DFT results

[RPBE//PBE0-D3(BJ)] gas-phase reaction CH3C(CH3)O → CH3C(CH2)O + H (remark: not checked against measurements): 298 K enthalpy of reaction = 374.2 kJ/mol